Computed values

Mo3WS8 (Imm2, No. 44), biaxial ε∥ = -1%, (010) plane by optB88-vdW → calculated Eg^dir 1.511 eV
Li8GeO6 (R-3), +0.8% biaxial strain in the (0001) plane by DFT-PBEsol → calculated Eg^dir 4.153 eV
PbZnSe2 (P3m1, No. 156) by optB88-vdW → electron effective mass m* 0.36 m_e
MnFePtNi9 (P4mm, No. 99), biaxial ε∥ = -2.4%, (110) plane by DFT-PBEsol → a 3.527 Å, c 10.35 Å, ρ 10.77 g/cm^3, avg. NN distance rNN 2.430 Å, minimum first-shell distance around Fe 2.420 Å, longest Fe bond length in the first coordination shell 2.547 Å
InGaS2 (R3m) by vdW-DF-cx → volume per atom 24.1 Å3/atom
AgInCr4Se8 (F-43m, No. 216), biaxial ε∥ = -1.5%, (111) plane by DFT-PBEsol → volume per atom 21.2 Å3/atom
InGa3P4 (Cm), +2.4% biaxial strain in the (100) plane by DFT-PBEsol → a 12.87 Å, lattice constant b 4.010 Å, c 6.965 Å, ρ 4.205 g/cm^3, avg. NN distance rNN 2.387 Å, minimum first-shell distance around P 2.352 Å
In2AsSb (R3m, No. 160), uniaxial strain ε = -1% along [1-100] by DFT-PBE → total energy per atom referenced to zero strain 0.459 meV/atom, uniaxial stress (tension positive) -0.483 GPa